Simulation summary

At the PET-MAD-S 1.6 (machine-learned potential) level, a free-standing 2D crystal of Pt3S2TeSe3 shows an energy of mixing from Pt3S2Se4 and Pt3S2Te4 as such sheets of 4.808 meV/atom.

At the LDA level, a sheet of Pt3S2Te3Se (remark: doubtful: it includes the strain energy of another functional's geometry) shows an energy of mixing from Pt3S2Se4 and Pt3S2Te4 as such sheets of 7.354 meV/atom.

At the HSE06 level, a free-standing 2D crystal of Pt3S2Te2Se2 (remark: doubtful: it includes the strain energy of another functional's geometry) shows an energy of mixing from Pt3S2Se4 and Pt3S2Te4 as such sheets of 6.747 meV/atom.